{"compound": "Pt3Cu4(100)", "space_group": "I4/mmm, No. 139", "system": "6.8-Å-thick slab", "method": "MEAM (force field)", "γ_surf [J m⁻²]": 1.70}
{"compound": "TaMo2C(11-20)", "space_group": "P6_3/mmc, No. 194", "system": "4.5-Å-thick slab", "method": "PBEsol", "γ_surf [J m⁻²]": 3.06}
{"compound": "triiron aluminide(100)", "space_group": "I4/mmm, No. 139", "system": "8.0-Å-thick slab", "method": "EAM (force field)", "γ_surf [J m⁻²]": 1.48}
{"compound": "zinc gallate spinel", "system": "selenium substitutional on zinc, 1-in-4 replacement", "method": "HSE06", "a-axis length [angstrom]": 8.434, "average bond length at the dopant site (4 nearest neighbors) [angstrom]": 2.181, "change in average atomic volume [%]": 3.555}